Simulation summary

## In3AlSb4 (P3m1), neutral Al interstitial, 32-atom cell
PBEsol results
maximum host-atom displacement: 2.882 Å

## orthorhombic ordered Ge0.8Si0.2 (Imm2), point defect Ge_i⁰, supercell of 30 atoms
r²SCAN results
maximum host-atom displacement: 2.565 Å

## tetragonal ordered Hf0.5Ti0.5O2 (I-4m2), point defect H_i⁰, supercell of 30 atoms
PBE results
maximum host-atom displacement: 0.101 Å

## zinc-blende AlP (F-43m), neutral Al interstitial, 54-atom cell
PBE results
maximum host-atom displacement: 0.099 Å